Calculated properties

Calculations on C5H9NO6S [P-1, no. 2] with r2SCAN+SOC yield a valence-band spin-splitting energy of 0.00 meV, a valence-band linear Rashba/Dresselhaus spin-splitting coefficient of 0.00 eV Å, a CB spin splitting of 0.00 meV and a linear spin-splitting coefficient of the conduction band of 0.00 eV Å.
With r2SCAN+SOC, we obtain for Cs2AgAlCl6 [P-3m1] a valence-band spin-splitting energy of 0.00 meV, a valence-band linear Rashba/Dresselhaus spin-splitting coefficient of 0.00 eV Å, a CB spin splitting of 0.00 meV and a linear spin-splitting coefficient of the conduction band of 0.00 eV Å.